Calculated properties

Q: What does r2SCAN give for the V_Zn^{0} defect in Sc3ZnO in Pm-3m, cubic (40-atom cell)?
A: The average nearest-neighbor outward relaxation at the defect site is 0.040 Å and the max. displacement of host atoms is 0.040 Å.